When tetragonal francium rubidium niobium telluride Fr2RbNbTe4 [I-42m] is calculated with r²SCAN+rVV10, the conduction-band density-of-states effective mass is 1.1 mₑ, the N_c at room temperature is 2.9e+19 per cm³, the energy separation to the next conduction band is 0.01 eV, the hole effective mass m_p* is 1.2 mₑ, the hole DOS mass m_dh is 2.0 mₑ and the effective valence band density of states (300 K) is 7e+19 per cm³. We ran r2SCAN on tetragonal bismuth americium vanadium oxide BiAmV2O8 [I-4m2] and found that its conduction-band density-of-states effective mass is 24 mₑ, its N_c at room temperature is 2.9e+21 per cm³, its gap to the next-higher conduction band in the same spin channel is 0.83 eV, its hole effective mass m_p* is 16 mₑ, its hole DOS mass m_dh is 9.4 mₑ and its effective valence band density of states (300 K) is 7.2e+20 per cm³. We ran r²SCAN+rVV10 on monoclinic Mg3Te2Se [Cc] and found that its conduction-band density-of-states effective mass is 0.20 mₑ, its N_c at room temperature is 2.3e+18 per cm³, its energy separation to the next conduction band is 0.88 eV, its hole effective mass m_p* is 1.2 mₑ, its hole DOS mass m_dh is 2.9 mₑ and its effective valence band density of states (300 K) is 1.2e+20 per cm³. We ran r²SCAN+rVV10 on triclinic C16H8N2 [P-1] and found that its conduction-band density-of-states effective mass is 2.8 mₑ, its N_c at room temperature is 1.2e+20 per cm³, its energy separation to the next conduction band is 2.02 eV, its hole effective mass m_p* is 4.0 mₑ, its hole DOS mass m_dh is 3.5 mₑ and its effective valence band density of states (300 K) is 1.7e+20 per cm³. We ran r²SCAN+rVV10 on triclinic C8H6BrN [P-1] and found that its conduction-band density-of-states effective mass is 4.6 mₑ, its N_c at room temperature is 2.5e+20 per cm³, its energy separation to the next conduction band is 0.16 eV, its hole effective mass m_p* is 5.3 mₑ, its hole DOS mass m_dh is 8.1 mₑ and its effective valence band density of states (300 K) is 5.8e+20 per cm³. When monoclinic barium tin vanadium oxide BaSnV2O8 [C2/m] is calculated with r2SCAN, the conduction-band density-of-states effective mass is 7.4 mₑ, the N_c at room temperature is 5e+20 per cm³, the energy separation to the next conduction band is 0.37 eV, the hole effective mass m_p* is 2.7 mₑ, the hole DOS mass m_dh is 3.6 mₑ and the effective valence band density of states (300 K) is 1.7e+20 per cm³. We ran r2SCAN on trigonal RbCsGeF6 [P312] and found that its conduction-band density-of-states effective mass is 0.59 mₑ, its N_c at room temperature is 1.1e+19 per cm³, its energy separation to the next conduction band is 2.15 eV, its hole DOS mass m_dh is 25 mₑ, its effective valence band density of states (300 K) is 3.2e+21 per cm³ and its valence-band separation E_v1 − E_v2 is 0.00 eV. We ran r2SCAN on tetragonal BeSrGeO4 [I-4] and found that its conduction-band density-of-states effective mass is 0.46 mₑ, its N_c at room temperature is 7.7e+18 per cm³, its energy separation to the next conduction band is 3.05 eV, its hole effective mass m_p* is 4.6 mₑ, its hole DOS mass m_dh is 11 mₑ and its effective valence band density of states (300 K) is 9.6e+20 per cm³. When KBaTaO4 [I4mm] is calculated with r2SCAN, the conduction-band density-of-states effective mass is 1.5 mₑ, the N_c at room temperature is 4.7e+19 per cm³, the energy separation to the next conduction band is 1.64 eV, the hole effective mass m_p* is 2.4 mₑ, the hole DOS mass m_dh is 4.2 mₑ and the effective valence band density of states (300 K) is 2.1e+20 per cm³. We ran r2SCAN on monoclinic double perovskite TaGdSr2O6 and found that its conduction-band density-of-states effective mass is 0.49 mₑ, its N_c at room temperature is 8.6e+18 per cm³, its gap to the next-higher conduction band in the same spin channel is 0.08 eV, its absolute energy difference between the majority- and minority-spin conduction band edges is 0.22 eV, its hole effective mass m_p* is 3.2 mₑ and its hole DOS mass m_dh is 3.0 mₑ. We ran r²SCAN+rVV10 on monoclinic ordered Cs3AuBr1.5Cl0.5 [C2/m] and found that its conduction-band density-of-states effective mass is 0.63 mₑ, its N_c at room temperature is 1.2e+19 per cm³, its energy separation to the next conduction band is 0.08 eV, its hole effective mass m_p* is 7.1 mₑ, its hole DOS mass m_dh is 9.5 mₑ and its effective valence band density of states (300 K) is 7.3e+20 per cm³. When triclinic C24H10F10Hg [P-1] is calculated with r²SCAN+rVV10, the conduction-band density-of-states effective mass is 5.4 mₑ, the N_c at room temperature is 3.1e+20 per cm³, the energy separation to the next conduction band is 0.33 eV, the hole DOS mass m_dh is 16 mₑ, the effective valence band density of states (300 K) is 1.6e+21 per cm³ and the valence-band separation E_v1 − E_v2 is 0.37 eV.